Calculated properties

hydroxylated cubic bixbyite In2O3(111) (3.4 bridging OH/nm²), surface In atom (bonded to 5 O, and to O of the adsorbate; 1.4 Å below the adsorbate-free surface's top heavy atom; one of 2 alike) beside the adsorbed product of the step OH* + EtOH → OEt* + H2O, surface coverage 0.56 nm⁻² by HSE06 ΔSCF on r2SCAN+rVV10 geometries (remark: its calibration, in a metal, may not carry over; the product may have lower forms) -> core-level In 3d5/2 binding energy (from the vacuum level of the adsorbate-free surface, calibrated to one measured line) 448.45 eV
bare rutile TiO2(110), In atom (in C2H6In; bonded to 2 C, and to 2 O of the surface) of the adsorbed product of the step InMe3 → InMe2* + Me*, coverage 0.87 per nm² by HSE06 ΔSCF on r2SCAN+rVV10 geometries (remark: its lab check passed, but had no case like this; its calibration, in a metal, may not carry over; the product may have lower forms) -> core-level In 3d5/2 binding energy (from the vacuum level of the adsorbate-free surface, calibrated to one measured line) 450.64 eV
InP(110) (clean surface), surface In atom (bonded to H and 3 P; 0.1 Å below the adsorbate-free surface's top heavy atom) beside the adsorbed product of the step H2 → H* + H* (H2 dissociates at a bond to H), surface coverage 0.68 nm⁻² by r2SCAN ΔSCF on r2SCAN+rVV10 geometries (remark: its lab check passed, but had no case like this; its calibration, in a metal, may not carry over; the product may have lower forms) -> core-level In 3d5/2 binding energy (from the vacuum level of the adsorbate-free surface, calibrated to one measured line) 449.02 eV
bare InAs(110), surface In atom (bonded to 3 As, and to C of the adsorbate; 0.1 Å below the adsorbate-free surface's top heavy atom) beside the adsorbed product of the step InMe3 → InMe2* + Me*, coverage 0.64 per nm² by PBEsol ΔSCF on r2SCAN+rVV10 geometries (remark: its lab check passed, but had no case like this; its calibration, in a metal, may not carry over; the product may have lower forms) -> core-level In 3d5/2 binding energy (from the vacuum level of the adsorbate-free surface, calibrated to one measured line) 448.62 eV